Calculated properties

OFR2 predicts that LiZn2GaO4 (I-42m) has a m_e* of 0.27 m_0.